Computed values

With DFT-HSE06, we obtain for ScCdGaAl in Pmmm (lattice fixed to that of ScZnGaAl) a lowest optical phonon at the zone centre (negative if imaginary) of 123.6 cm⁻¹.

With PBE0, we obtain for Al4NPAs2 in I-4 a computed band gap of 2.25 eV.

Calculations on Ac2Lu2Te5S in Cm ((010) plane strained biaxially by -0.8%) with DFT-r2SCAN yield a lowest optical phonon at the zone centre (negative if imaginary) of 39.18 cm⁻¹.

With PET-MAD-S 1.6 (machine-learned potential), we obtain for Mo2RuAl9 in P312 a bulk modulus of 138 GPa.